Calculated properties

BaPdScSe₃ (No. 11); r2SCAN+rVV10; average Ba Bader charge 1.42 e; average Pd Bader charge -0.04 e; average Sc Bader charge 1.79 e; average Se Bader charge -1.06 e
BaYF₅ (No. 11); r2SCAN; average Ba Bader charge 1.74 e; average Y Bader charge 2.40 e; average F Bader charge -0.83 e
Sc₂NiRh (No. 123); r2SCAN; average Sc Bader charge 1.53 e; average Ni Bader charge -1.30 e; average Rh Bader charge -1.76 e
Ba₂ZnAl₄Si₃ (No. 115); r2SCAN; average Ba Bader charge 1.18 e; average Zn Bader charge -0.88 e; average Al Bader charge 1.18 e; average Si Bader charge -2.07 e
Na₂SnO₃ (No. 15); r2SCAN; average Na Bader charge 0.86 e; average Sn Bader charge 2.47 e; average O Bader charge -1.40 e
NiPdB (No. 43); r2SCAN; average Ni Bader charge 0.15 e; average Pd Bader charge -0.08 e; average B Bader charge -0.07 e
Ca2NiRuGe2 (P-4m2); r2SCAN; average Ca Bader charge 1.32 e; average Ni Bader charge -0.29 e; average Ru Bader charge -0.66 e; average Ge Bader charge -0.84 e
CsMnPuS₃ (No. 63); r2SCAN+rVV10; average Cs Bader charge 0.82 e; average Mn Bader charge 1.11 e; average Pu Bader charge 1.82 e; average S Bader charge -1.25 e
Pd₅Pt₄Zn (No. 47); r2SCAN; average Pd Bader charge 0.03 e; average Pt Bader charge -0.18 e; average Zn Bader charge 0.56 e
C₁₃H₁₃BrO₄S (No. 2); r2SCAN+rVV10; average C Bader charge 0.20 e; average H Bader charge 0.08 e; average O Bader charge -1.22 e; average S Bader charge 1.37 e; average Br Bader charge -0.10 e
Sc₅SeS₄ (No. 71); r2SCAN; average Sc Bader charge 1.61 e; average Se Bader charge -1.52 e; average S Bader charge -1.64 e
TmMg₂ (No. 194); r2SCAN; average Tm Bader charge 0.88 e
VRh₄Pt₃ (No. 139); r2SCAN; average V Bader charge 1.36 e; average Rh Bader charge -0.06 e; average Pt Bader charge -0.37 e
Li4FeAlO6 (C2); r2SCAN+U; average Li Bader charge 0.90 e; average Fe Bader charge 1.98 e; average Al Bader charge 2.58 e; average O Bader charge -1.36 e
PbCl4 (C2/c); r2SCAN+rVV10; average Pb Bader charge 1.69 e; average Cl Bader charge -0.42 e
Cs₂Sn₃Br₈ (No. 12); r2SCAN+rVV10; average Cs Bader charge 0.86 e; average Sn Bader charge 1.18 e; average Br Bader charge -0.66 e